Computed values

Compound; Symmetry; System; observed; Functional; Remark; Result
MoO8SiY2; I-4, No. 82; -1.2% biaxial strain parallel to (001); -; PBEsol; -; "lowest optical-branch frequency at the BZ center (negative for an imaginary mode) 71.19 1/cm; one-third of the trace of the high-frequency dielectric tensor 4.758; directionally averaged long-wavelength refractive index 2.181; extraordinary minus ordinary refractive index -0.090"
Ba2CuO6Te; I4/mmm, No. 139; -; -; LDA; -; theoretical band gap E_g 0.0 eV
AlBiSe; P21/m, No. 11; uniaxial [010] strain of -2.4%; -; LDA; -; "elastic strain energy 3.939 meV/atom; applied uniaxial stress (σ > 0 for tension) -1.365 GPa"
BiCsK2; Fm-3m, No. 225; -; -; r2SCAN; -; "Poisson's ratio (Voigt–Reuss–Hill average) 0.220; polycrystalline longitudinal sound velocity 2.458 km s⁻¹; polycrystalline shear wave velocity 1.472 km s⁻¹; elastic Debye temperature θ_D 139.0 K"
TiAl3-type Pd3Ta; -; +3% biaxial strain parallel to (001); -; CHGNet 0.3.0 (machine-learned potential); -; lowest optical-branch frequency at the BZ center (negative for an imaginary mode) 60.93 1/cm
GaHf2Zn; Fm-3m, No. 225; -; -; vdW-DF3-opt2; -; formation energy from the elements -0.3 eV per atom
Y3Ir2Au; P4/mmm; -; -; TM; -; formation energy from the elements -0.7 eV per atom
CsCl-type MgRh; Pm-3m, No. 221; -; -; PBEsol; -; B_0 130 GPa
NbSiTa2; Ama2, No. 40; (010) biaxial strain, ε_∥ = +1%, ε_⊥ = 0; -; PBEsol; without LO-TO splitting; top zone-centre optical mode 259 1/cm
VNb3; Fm-3m; on the lattice of TiNb3; -; HSE06; -; theoretical band gap E_g 0.0 eV
AgInMg2Se4; I-42m, No. 121; -0.75% biaxial strain parallel to (100); -; EV93; -; "one-third of the trace of the high-frequency dielectric tensor 5.490; directionally averaged long-wavelength refractive index 2.343"
MgO5Zn4; I4/m, No. 87; -; Zn0.8Mg0.2O (alloy, wurtzite, P63mc): optical gap 3.75 eV (film, 300 K, nominal composition, Mg fraction 0.1725 by EDX, Tauc plot of absorption); N12; -; theoretical band gap E_g 1.8 eV
C2VW; Amm2, No. 38; -; -; PBEsol; -; elastic Debye temperature θ_D 667.5 K
As3GeHg2PSn; P1, No. 1; -; -; r2SCAN; -; formation energy from the elements 0.0 eV per atom
wurtzite beryllium oxide; -; -1% biaxial strain parallel to (10-10); -; LDA; -; "elastic strain energy 2.211 meV/atom; average in-plane stress (tensile positive) -5.392 GPa"
N3Nb3PTa; Cm, No. 8; -; -; r2SCAN; -; formation energy from the elements -1.1 eV per atom
AsBiMgO4; Cm, No. 8; -; -; r2SCAN; -; "ρ_calc 6.137 g/cm³; mean nearest-neighbor separation 1.984 Å; unit-cell parameter a 10.15 Å; lattice constant b 3.220 Å; unit-cell parameter c 6.752 Å; conventional unit cell angle β 114.1 °"
chalcopyrite copper aluminum diselenide; -; -2% biaxial strain parallel to (100); -; PBEsol; -; lowest optical-branch frequency at the BZ center (negative for an imaginary mode) 56.43 1/cm
Te4TiZr; C2/m, No. 12; uniaxial [100] strain of +2.4%; -; LDA; -; volume 27 Å³/atom
AlCr2Fe; Pmmm, No. 47; -; -; PBEsol; "doubtful; without LO-TO splitting"; top zone-centre optical mode 437 1/cm
Cs2Rb2K3NaS4; Fmm2; -; -; TASK; doubtful; harmonic mean of the directional hole effective masses 2.544 m0
Al2BInP4; R3m, No. 160; -; -; r2SCAN; -; theoretical band gap E_g 0.5 eV
Mo3Nb4Ta; P4/mmm, No. 123; -; -; PET-MAD-S 1.6 (machine-learned potential); -; "VRH shear modulus G 60.15 GPa; Young's modulus (Voigt–Reuss–Hill average) 158.3 GPa; second-order elastic constant C11 252.9 GPa; second-order elastic constant C12 90.51 GPa; second-order elastic constant C13 90.57 GPa; second-order elastic constant C33 241.9 GPa"
In2WO6; P-31m; -; -; HSE06; -; "ρ_calc 8.001 g/cm³; mean nearest-neighbor separation 1.973 Å; unit-cell parameter a 5.246 Å; unit-cell parameter c 4.437 Å; mean separation ⟨d⟩ between indium and its 6 closest neighbors 2.161 Å"